Calculated properties

Formula & Symmetry & Functional & Remark & Magnetic moment [μB/atom] \\
\hline
Zr₅KTe₁₀ & P1̄ & r2SCAN+rVV10 & - & 0.00 \\
Nb₈Pr₇CaO₃₂ & C2 & r2SCAN meta-GGA & 4f moments left out; the magnetic order is undecided & 0.01 \\
In₂Sc₆O & Fm3̄m & r2SCAN meta-GGA & - & 0.42 \\
Mg2SCl2 & P-3m1 & r2SCAN+rVV10 & - & 0.00 \\